Computed values

1. IrYH$_{5}$ (Immm): r2SCAN field gradient Vzz (Y) 7.92 ×10²¹ V/m², field gradient's asymmetry (Y) 0.87
2. In$_{5}$PtBa (P4/mmm): r2SCAN plasma frequency 5.24 eV, rms Fermi velocity 9.16 ×10⁵ m/s, resistivity times mean free path 17.0 ×10⁻¹⁶ Ω m², lowest plasma frequency 4.67 eV, highest plasma frequency 5.50 eV, resistivity times mean free path along best axis 15.2 ×10⁻¹⁶ Ω m²
3. PuY$_{2}$Na$_{3}$S$_{6}$ (C2/m): r2SCAN formation energy -2.1 eV per atom
4. AgScY$_{2}$C (P4/mmm): r2SCAN formation energy -0.4 eV per atom
5. Au$_{2}$AgSc$_{2}$ (P4/mbm): r2SCAN volume 20 Å³ per atom
6. PbCs$_{6}$Cl$_{8}$ (R$\bar{3}$): r2SCAN+rVV10 calculated least direct gap 4.86 eV, calculated band gap with spin-orbit coupling 4.02 eV
7. BiZnMg (C2/m): r2SCAN+rVV10 electrons per atom (filled shells, Zn 3d) 10, band centre from the Fermi level (filled shells, Zn 3d) -7.93 eV, electrons per atom (filled shells, Bi 6s) 1.9, band centre from the Fermi level (filled shells, Bi 6s) -11.12 eV, electrons per atom (filled shells, Bi 6p) 4.2, band centre from the Fermi level (filled shells, Bi 6p) -2.67 eV
8. CuNa$_{5}$As$_{2}$ (P6$_{3}$/mmc): r2SCAN volume 24 Å³ per atom